| compound | space group | theory | minimum energy spacing between the highest and second-highest valence bands near the band edge [eV] | hole effective mass in the lightest direction [m_e] | highest hole effective mass in any crystal direction [m_e] | energy separation between the highest and second-highest valence bands at the VBM k-point [eV] | electron effective mass averaged in the layer plane [m_e] |
|---|---|---|---|---|---|---|---|
| ordered GaSe0.5S0.5 | Pnma, orthorhombic | r²SCAN+D4 | 0.99 | 0.19 | 2.28 | 1.22 | 0.39 |